DFT results

Q: What does r2SCAN meta-GGA give for Tc4Os3Al (Pmma, No. 51)?
A: The net magnetization is 0.00 Bohr magnetons per atom.

Q: What does r2SCAN meta-GGA give for Cu4O (Pmmm, No. 47) (remark: the magnetic order is undecided)?
A: The net magnetization is 0.02 Bohr magnetons per atom.

Task: estimate the r2SCAN meta-GGA result for CuAl (C2/m).
Answer: net magnetization 0.00 Bohr magnetons per atom

Q: What does r2SCAN+rVV10 give for Hg3Bi2P4 (P4/mmm, No. 123)?
A: The net magnetization is 0.00 Bohr magnetons per atom.

Task: estimate the r2SCAN meta-GGA result for SiO2 (I41/amd, No. 141).
Answer: net magnetization 0.00 Bohr magnetons per atom

Q: What does r2SCAN+rVV10 give for MgSn5N4 (P-3m1, No. 164)?
A: The net magnetization is 0.00 Bohr magnetons per atom.

Q: What does r2SCAN+rVV10 give for LiGa(CO3)2·10H2O (P-1, No. 2)?
A: The net magnetization is 0.00 Bohr magnetons per atom.

Q: What does r2SCAN+rVV10 give for CoAlCrBSe6 (P3, No. 143) (remark: the magnetic order is undecided)?
A: The net magnetization is 0.30 Bohr magnetons per atom.

Task: estimate the revTPSS result for FeAl (Imma, No. 74).
Answer: net magnetization 0.00 Bohr magnetons per atom

Task: estimate the r2SCAN meta-GGA result for TiNi5Ge (Amm2, No. 38).
Answer: net magnetization 0.00 Bohr magnetons per atom

Q: What does r2SCAN+rVV10 give for La4NiSb5 (P21/c, No. 14)?
A: The net magnetization is 0.00 Bohr magnetons per atom.

Task: estimate the r2SCAN meta-GGA result for GaNbWO6 (P4/nmm).
Answer: net magnetization 0.00 Bohr magnetons per atom

Task: estimate the HSE06 hybrid DFT result for ZnGaAsS (R3m, No. 160).
Answer: net magnetization 0.00 Bohr magnetons per atom

Task: estimate the r2SCAN+rVV10 result for BiGeNbSe6 (P-1).
Answer: net magnetization 0.00 Bohr magnetons per atom

Task: estimate the r2SCAN+rVV10 result for ScInSe3 (F222).
Answer: net magnetization 0.00 Bohr magnetons per atom

Q: What does r2SCAN meta-GGA give for Mn3Ir9B4 (R3m) (remark: the magnetic order is undecided)?
A: The net magnetization is 0.27 Bohr magnetons per atom.

Q: What does r2SCAN0 give for CsPO3 (Pnma, No. 62)?
A: The net magnetization is 0.00 Bohr magnetons per atom.

Q: What does r2SCAN+rVV10 give for ordered GaAs0.8P0.2 (P-4m2, No. 115)?
A: The net magnetization is 0.00 Bohr magnetons per atom.

Q: What does r2SCAN meta-GGA give for CrNiC (C2/m, No. 12)?
A: The net magnetization is 0.00 Bohr magnetons per atom.

Task: estimate the r2SCAN+rVV10 result for CuRuO4 (Cmcm, No. 63).
Answer: net magnetization 0.00 Bohr magnetons per atom

Q: What does r2SCAN meta-GGA give for SrRhN4 (Fmmm, No. 69)?
A: The net magnetization is 0.00 Bohr magnetons per atom.

Q: What does r2SCAN meta-GGA give for SrCaV2O6 (Pmc21) (remark: the magnetic order is undecided)?
A: The net magnetization is 0.20 Bohr magnetons per atom.

Task: estimate the r2SCAN meta-GGA result for Ta3NiH4 (R3c).
Answer: net magnetization 0.00 Bohr magnetons per atom

Task: estimate the r2SCANh result for K7PbBi2B15O30 (R32, No. 155).
Answer: net magnetization 0.00 Bohr magnetons per atom